DFT results

Task: estimate the r2SCAN+D4 result for ordered Zn₀.₂₅Hg₀.₇₅Se₀.₅S₀.₂₅Te₀.₂₅ in #6 (remark: doubtful: it includes the strain energy of another functional's geometry).
Answer: excess enthalpy over a mechanical mixture of Pm Hg₄Se₂STe and Pm Zn₄Se₂STe 7.512 meV/atom